Simulation summary

According to rev-vdW-DF2, the reaction MoBr* + H* → Mo* + HBr* on Mo/Si-terminated tetragonal MoSi2(110) (remark: a lower path, on which other bonds change too, may exist) has a Mo-Br separation at the saddle point for the dissociating bond of 4.62 angstrom, a d$_{TS}$(Br-H), forming bond of 1.60 angstrom, a ν‡ (magnitude of the imaginary frequency, fixed slab) of 348 cm⁻¹, a net atomic Bader charges summed over the adsorbate in the transition state of -0.31 e and a ZPE correction to the forward barrier of -0.06 eV.